Compound; System; Method; Remark; Stable charge state across the InAs band gap [e]
near-interface indium dangling bond (backed by two arsenic atoms and one oxygen atom) in a stack of Al2O3 on indium-terminated InAs(001); 0.5 Å into the InAs from interface 2, the lower cation-terminated (001) face of InAs against Al2O3; DFT (r2SCAN); "one site in one model; shallow levels aren't counted; a nearby site is lower; a lower state of another sort isn't counted"; 1